When the SrSc$_{2}$S$_{4}$ (1 0 1) surface (Pnma) (top layer S, then ScS, S and S, from the bulk band edges) is calculated with HSE06, the ionization energy is 6.8 eV.
We ran HSE06 on lanthanum at the barium position (La$_{\mathrm{Ba}}$) in barium aluminum borate difluoride (BaAl(BO$_{3}$)F$_{2}$) (P-62c) and found that its transition level above valence band (+1/-1) is 7.14 eV, its transition level below conduction band (+1/-1) is 1.16 eV, its transition level above valence band (-1/-3) is 7.86 eV and its transition level below conduction band (-1/-3) is 0.44 eV.
When selenium at the arsenic position (Se$_{\mathrm{As}}$) in Ca$_{4}$As$_{3}$ (Pbam) (8i site, fractional coordinates 0.16, 0.18, 0.23, growth regime where this defect forms most readily) is calculated with r2SCAN+rVV10 with HSE06 band edges (remark: further charges may be stable), the formation energy with Fermi level at valence band top (charge +1) is -0.18 eV and the formation energy with Fermi level at valence band top (charge 0) is 0.66 eV.
We ran r2SCAN+rVV10 on magnesium fluoroborate (Mg(BF$_{4}$)$_{2}$) (C2/m) and found that its exfoliation energy is 17.6 meV/Å², its exfoliation energy is 36 meV/atom, its exfoliation energy without relaxing the layer is 23.7 meV/Å² and its layer ionisation energy is 11.16 eV.
We ran r2SCAN on a neutral copper-site vacancy (V$_{\mathrm{Cu}}$) in NiCu$_{7}$ (Fm-3m) (4b position, fractional coordinates (0.5, 0.5, 0.5), copper-rich conditions) and found that its formation energy is 1.2 eV.
We ran r2SCAN+rVV10 with HSE06 band edges on antimony at the tin position (Sb$_{\mathrm{Sn}}$) in AgCuCdSnSe$_{4}$ (I-4) and found that its unpaired electrons (charge +1) is 0.00 and its unpaired electrons (charge 0) is 1.
We ran r2SCAN on a neutral nickel-site vacancy (V$_{\mathrm{Ni}}$) in Ni$_{13}$In$_{9}$ (C2/m) (under Ni-rich conditions, 8j site with fractional coordinates 0.19, 0.26, 0.16) and found that its unrelaxed formation energy is 0.19 eV and its change of net moment is 0.0 μB.
We ran r2SCAN+rVV10 with HSE06 band edges on Te vacancy in MgTe (F-43m) (in the growth that favours it most) (remark: further charges may be stable) and found that its formation energy with Fermi level in mid gap is 2.00 eV.
When the Ba$_{2}$ZnTeO$_{6}$ (1 0 0) surface (Fm-3m) (top layer ZnTeO$_{4}$, then O, from the bulk band edges) is calculated with HSE06, the electron affinity is 4.8 eV.
When the (001) surface of La6SnP4 (Cmcm) (ending in La over P and, on the other side, ending in LaSn over La) is calculated with r2SCAN+rVV10, the mean surface energy is 1.00 J/m² and the mean tensile surface stress averaged over directions is 0.5 N/m.
We ran r2SCAN+rVV10 with HSE06 band edges on a bismuth-on-tellurium antisite (Bi$_{\mathrm{Te}}$) in bismuth telluride iodide (BiTeI) (P2$_{1}$/m) (remark: further charges may be stable) and found that its unpaired electrons (charge +3) is 0.00, its unpaired electrons (charge 0) is 1 and its unpaired electrons (charge -1) is 0.00.
When a dilute Ba impurity in molybdenum monophosphide (MoP) (P-6m2) is calculated with r2SCAN (remark: it replaces Mo), the heat of solution at saturation is 7.22 eV and the change of volume is 23.9 Å³ per solute atom.
When Ca$_{3}$CoRhO$_{6}$ (R-3c) is calculated with r2SCAN, the formation energy is -2.3 eV/atom.
When the yttrium self-interstitial (Y$_{\mathrm{i}}$) in 2H delafossite YCuO$_{2}$ is calculated with r2SCAN with HSE06 band edges, the unpaired electrons (charge -3) is 0.00.
We ran r2SCAN+rVV10 on C₉H₆DyN₃O₇ (P1̄) (remark: 4f levels left out) and found that its exfoliation energy is 43.5 meV/Å², its exfoliation energy is 44 meV/atom, its layer ionisation energy is 5.66 eV and its layer electron affinity is 3.16 eV.
We ran r2SCAN+rVV10 with HSE06 band edges on fluorine at the sulfur position (F$_{\mathrm{S}}$) in Sr$_{6}$SeS$_{5}$ (C2/m) (4h site at (0, 0.17, 0.5)) and found that its transition level above valence band (+1/0) is 3.24 eV and its transition level below conduction band (+1/0) is 0.12 eV.
We ran r2SCAN with HSE06 band edges on a hydrogen interstitial defect (H$_{\mathrm{i}}$) in Sr$_{7}$Zr(BO$_{3}$)$_{6}$ (R-3) and found that its transition level above valence band (+1/-1) is 3.52 eV and its transition level below conduction band (+1/-1) is 2.35 eV.
When the Mg$_{6}$Se$_{5}$S (1 0 -1) surface (C2/m) (top layer Mg$_{6}$Se$_{5}$S, then Mg$_{6}$Se$_{5}$S) is calculated with r2SCAN, the outer atoms move out from slab middle (Mg) is -0.14 Å, the outer atoms move out from slab middle (S) is -0.03 Å and the outer atoms move out from slab middle (Se) is 0.11 Å.
When nitrogen at the germanium position (N$_{\mathrm{Ge}}$) in Ge$_{7}$Si$_{9}$ (Pm) (Wyckoff site 1b, x = 0.38, y = 0.5, z = 1.0, growth conditions minimizing the defect formation energy) is calculated with r2SCAN with HSE06 band edges, the formation energy with Fermi level at valence band top (charge 0) is 3.67 eV, the formation energy with Fermi level at valence band top (charge -1) is 4.23 eV and the formation energy with Fermi level at valence band top (charge -2) is 5.75 eV.
We ran HSE06 on the (0001) surface of InAlVF6 (P312) (ending in half a plane of In over 3 F, from the bulk band edges) and found that its ionization energy is 4.8 eV.
When the germanium self-interstitial (Ge$_{\mathrm{i}}$) in copper germanium selenide (Cu$_{2}$GeSe$_{3}$) (Cc) (growth conditions most conducive to defect formation) is calculated with r2SCAN with HSE06 band edges (remark: further charges may be stable), the formation energy with Fermi level at valence band top (charge +2) is 1.53 eV.
When cobalt at the lead position (Co$_{\mathrm{Pb}}$) in beta-lead monoxide (Pbcm) is calculated with r2SCAN+rVV10 with HSE06 band edges, the emission width at 300 K (hole capture at charge 0) is 0.61 eV.
We ran r2SCAN+rVV10 on the (001) surface of Sr3InP3 (Pnma) (ending in Sr over Sr and P, from the bulk band edges) and found that its ionization energy is 2.4 eV.
When an oxygen-site vacancy (v$_{\mathrm{O}}$) in Ga$_{3}$VO$_{7}$ (R3m) (Wyckoff site 9b, x = 0.2, y = 0.8, z = 0.77, growth conditions minimizing the defect formation energy) is calculated with r2SCAN with HSE06 band edges (remark: further charges may be stable; The perfect crystal gains by a distortion that a defect or a carrier set off in another calculation, so it is probably unstable at 0 K, and these numbers are for the undistorted form), the formation energy with Fermi level in mid gap is 0.59 eV.